compound; case; method; remark; square-wire resistivity at 295 K and 5 nm linewidth [μΩ·cm]; square-wire resistivity at 295 K and 10 nm linewidth [μΩ·cm]; square-wire resistivity at 295 K and 20 nm linewidth [μΩ·cm]
CuAu-type MgIn; single-crystalline, (101) top surface, in-plane current with I ⟂ [010], specularity parameter p = 0 at all surfaces; r2SCAN + a Boltzmann size-effect model; "not checked against measurements; its bulk resistivity comes from a calculation that missed its lab check"; 22.3; 14.0; 9.71